Computed values

compound & space group & functional & density of states within about 0.2 eV of the Fermi level [states/eV per atom] \\
\hline
monoclinic TiNbGe$_2$Si$_2$ & C2 & GGA-PBEsol & 0.275 \\